Calculations on KZrSbO<sub>5</sub> (space group C2/c, no. 15) with DFT (PBEsol) yield a bulk modulus B<sub>0</sub> of 70 GPa.
Calculations on NbHfAl (space group Imma, no. 74) with DFT (PBEsol) yield a bulk modulus B<sub>0</sub> of 131 GPa.